According to HSE06+BSE, Lu₃NbO₇ (Cmcm, No. 63) (remark: doubtful) has an EB of the lowest-lying direct exciton of 0.585 eV, a lowest dipole-allowed exciton energy of 4.013 eV and a refractive index at 589 nm including excitonic effects of 2.250.

At the HSE06+BSE level, a 2D sheet of ordered W₀.₅Mo₀.₅SSe (P2/m, No. 10) (1L) shows an EB of the lowest-lying direct exciton of 0.522 eV and a lowest dipole-allowed exciton energy of 1.670 eV.

According to HSE06+BSE, a 2D sheet of PtSSe (R3̄m, No. 166) (1L) has an EB of the lowest-lying direct exciton of 0.598 eV and a lowest dipole-allowed exciton energy of 1.868 eV.

According to HSE06+BSE, a 2D sheet of RhTeCl (C2/m, No. 12) (1L) has an EB of the lowest-lying direct exciton of 0.795 eV and a lowest dipole-allowed exciton energy of 1.760 eV.

At the G0W0+BSE level, a sheet of InGaCl6 shows an EB of the lowest-lying direct exciton of 2.330 eV and a lowest dipole-allowed exciton energy of 5.157 eV.

At the G0W0+BSE level, Na₂H₄InO₄Cl (P4/nmm, No. 129) shows an EB of the lowest-lying direct exciton of 1.407 eV, a lowest dipole-allowed exciton energy of 5.271 eV and a refractive index at 589 nm including excitonic effects of 1.611.

At the HSE06+BSE level, the (010) surface of magnesium ditelluride (MgTe₂) (Pnnm, No. 58) (7.0 Å thick film) shows an EB of the lowest-lying direct exciton of 0.541 eV.

At the HSE06+BSE level, thortveitite-type cadmium pyrovanadate shows an EB of the lowest-lying direct exciton of 1.405 eV, a lowest dipole-allowed exciton energy of 3.347 eV and a refractive index at 589 nm including excitonic effects of 2.165.

According to HSE06+BSE, ordered Na₂Al₀.₅Ga₀.₅F₅ (C2/m, No. 12) has an EB of the lowest-lying direct exciton of 2.177 eV, a lowest dipole-allowed exciton energy of 6.452 eV and a refractive index at 589 nm including excitonic effects of 1.402.

According to G0W0+BSE, Cs₂BrClF₁₂ (R3̄, No. 148) has an EB of the lowest-lying direct exciton of 3.119 eV, a lowest dipole-allowed exciton energy of 4.989 eV and a refractive index at 589 nm including excitonic effects of 1.571.

According to HSE06+BSE, the (110) surface of LaAuSn (F4̄3m, No. 216) (4.9 Å thick film) (remark: doubtful) has an EB of the lowest-lying direct exciton of 0.214 eV and a lowest dipole-allowed exciton energy of 0.616 eV.

According to HSE06+BSE, a sheet of ZrICl (C2/m) (1 layer) has an EB of the lowest-lying direct exciton of 0.613 eV and a lowest dipole-allowed exciton energy of 0.777 eV.

At the HSE06+BSE level, CdH2F4 (Fddd) shows an EB of the lowest-lying direct exciton of 1.273 eV, a reflectance (589 nm) of 4.494 % and a n at 589 nm of 1.538.

According to HSE06+BSE, the (010) surface of Cu₂CdGeS₃Se (Cm, No. 8) (3.9 Å thick film) has an EB of the lowest-lying direct exciton of 1.480 eV and a lowest dipole-allowed exciton energy of 1.879 eV.

According to HSE06+BSE, ordered K₁.₇₅Li₀.₂₅O (P4̄3m, No. 215) has an EB of the lowest-lying direct exciton of 0.707 eV.

According to HSE06+BSE, ordered Si₀.₅Ge₀.₅O₂ (I4̄, No. 82) has an EB of the lowest-lying direct exciton of 1.474 eV, a reflectance (589 nm) of 5.537 % and a n at 589 nm of 1.615.